Computed values

an N vacancy with added O near the interface of Si₃N₄ on the polar faces of Al₀.₂₅Ga₀.₇₅N (N-face (000-1) Al₀.₂₅Ga₀.₇₅N/a-Si₃N₄ interface 2, 1.4 Å into the Si₃N₄) was studied in HISS (remark: one site in one model; the same calculation in HSE06 missed its lab check), where its trap energy ET − EV for the +1/-1 transition, with respect to the Al₀.₂₅Ga₀.₇₅N valence band equals 3.59 eV.